DFT results

Task: estimate the GFN1-xTB (tight binding) result for SiGe (Pmm2).
Answer: volume 23.1 Å³ per atom

Q: What does DFT-PBEsol give for Bi$_{2}$Sb$_{2}$S$_{3}$Te$_{3}$ (Cm)?
A: The volume is 28.8 Å³ per atom.